Calculated properties

Ge₃Te₂I₂ (space group R3̄m) was studied in r2SCAN+rVV10, where its mh* along the heaviest direction equals 1.69 m₀, its splitting between the top two valence bands at the VBM equals 0.89 eV, its smallest splitting between the lowest and next conduction bands near the conduction band minimum equals 0.00 eV and its smallest separation ΔE_min to the next band for near-edge hole states equals 0.51 eV.